DFT results

According to DFT-r2SCAN, Sc3Co2NiSn3 (#189) has a Sc-site Vzz of 1.80 ×10²¹ V/m², a ηQ(Sc) of 0.18, a Sc NQCC (absolute value) of 9.57 MHz, a max. NQR freq. (Sc) of 2.04 MHz, a Co-site Vzz of 8.34 ×10²¹ V/m² and a ηQ(Co) of 0.00.
At the DFT-HSE06 level, CoHf2N2 (#139) shows a calculated electronic band gap of 0.00 eV.